r2SCAN run on strontium calcium copper sulfide (SrCaCuS3) [Cmcm] finished: average atomic basin volume of strontium from Bader analysis = 19.1 Å^3, average atomic basin volume of calcium from Bader analysis = 12.8 Å^3, average atomic basin volume of copper from Bader analysis = 13.2 Å^3, average atomic basin volume of sulfur from Bader analysis = 30.2 Å^3
r2SCAN run on intermetallic Ag6Al [I4/mmm] finished: average atomic basin volume of silver from Bader analysis = 18.0 Å^3, average atomic basin volume of aluminum from Bader analysis = 11.0 Å^3
r2SCAN run on intermetallic Sr4AgGa3 [Pmm2] finished: average atomic basin volume of strontium from Bader analysis = 23.7 Å^3, average atomic basin volume of silver from Bader analysis = 39.4 Å^3, average atomic basin volume of gallium from Bader analysis = 38.9 Å^3
r²SCAN+rVV10 run on CsTlGeSe2S [P-1] finished: average atomic basin volume of cesium from Bader analysis = 38.0 Å^3, average atomic basin volume of thallium from Bader analysis = 33.0 Å^3, average atomic basin volume of germanium from Bader analysis = 14.5 Å^3, average atomic basin volume of selenium from Bader analysis = 38.0 Å^3, average atomic basin volume of sulfur from Bader analysis = 31.3 Å^3
r2SCAN run on HfPt2Cu [P4/mmm] finished: average atomic basin volume of hafnium from Bader analysis = 11.7 Å^3, average atomic basin volume of platinum from Bader analysis = 19.9 Å^3, average atomic basin volume of copper from Bader analysis = 11.5 Å^3
r2SCAN run on intermetallic Hf5CuSn3 [P6_3/mcm] finished: average atomic basin volume of hafnium from Bader analysis = 16.4 Å^3, average atomic basin volume of copper from Bader analysis = 18.0 Å^3, average atomic basin volume of tin from Bader analysis = 27.7 Å^3
r²SCAN+U run on Fr2LiCeBr6 [Fm-3m] finished: average atomic basin volume of francium from Bader analysis = 45.0 Å^3, average atomic basin volume of lithium from Bader analysis = 4.1 Å^3, average atomic basin volume of cerium from Bader analysis = 20.6 Å^3, average atomic basin volume of bromine from Bader analysis = 41.4 Å^3
r2SCAN run on Fr2RbZnF6 [Fm-3m] finished: average atomic basin volume of francium from Bader analysis = 38.0 Å^3, average atomic basin volume of rubidium from Bader analysis = 23.1 Å^3, average atomic basin volume of zinc from Bader analysis = 7.4 Å^3, average atomic basin volume of fluorine from Bader analysis = 15.3 Å^3
r2SCAN run on intermetallic Ca2IrCuAl4 [Amm2] finished: average atomic basin volume of calcium from Bader analysis = 14.2 Å^3, average atomic basin volume of iridium from Bader analysis = 39.8 Å^3, average atomic basin volume of copper from Bader analysis = 27.7 Å^3, average atomic basin volume of aluminum from Bader analysis = 15.0 Å^3
r²SCAN+rVV10 run on francium yttrium zinc selenide (FrYZnSe3) [Cmcm] finished: average atomic basin volume of francium from Bader analysis = 41.7 Å^3, average atomic basin volume of yttrium from Bader analysis = 14.9 Å^3, average atomic basin volume of zinc from Bader analysis = 14.3 Å^3, average atomic basin volume of selenium from Bader analysis = 37.1 Å^3
r²SCAN+U run on holmium chromate(V) (HoCrO4) [I4_122] finished: average atomic basin volume of holmium from Bader analysis = 12.5 Å^3, average atomic basin volume of chromium from Bader analysis = 7.6 Å^3, average atomic basin volume of oxygen from Bader analysis = 14.4 Å^3
r²SCAN+rVV10 run on intermetallic CaZnBi2 [I4/mmm] finished: average atomic basin volume of calcium from Bader analysis = 15.3 Å^3, average atomic basin volume of zinc from Bader analysis = 18.6 Å^3, average atomic basin volume of bismuth from Bader analysis = 37.2 Å^3
r2SCAN run on lithium cerium silver sulfide (LiCe2Ag3S6) [C2/m] finished: average atomic basin volume of lithium from Bader analysis = 4.0 Å^3, average atomic basin volume of silver from Bader analysis = 18.8 Å^3, average atomic basin volume of cerium from Bader analysis = 18.3 Å^3, average atomic basin volume of sulfur from Bader analysis = 25.8 Å^3
r2SCAN run on ytterbium nickel carbide (Yb4Ni2C5) [Pmm2] finished: average atomic basin volume of ytterbium from Bader analysis = 14.3 Å^3, average atomic basin volume of nickel from Bader analysis = 14.0 Å^3, average atomic basin volume of carbon from Bader analysis = 13.3 Å^3
r2SCAN run on intermetallic MoPd2Ag [P4/mmm] finished: average atomic basin volume of molybdenum from Bader analysis = 13.8 Å^3, average atomic basin volume of palladium from Bader analysis = 16.1 Å^3, average atomic basin volume of silver from Bader analysis = 16.0 Å^3
r2SCAN run on Ca2HfZrN4 [P2/m] finished: average atomic basin volume of calcium from Bader analysis = 11.6 Å^3, average atomic basin volume of hafnium from Bader analysis = 10.8 Å^3, average atomic basin volume of zirconium from Bader analysis = 10.9 Å^3, average atomic basin volume of nitrogen from Bader analysis = 15.1 Å^3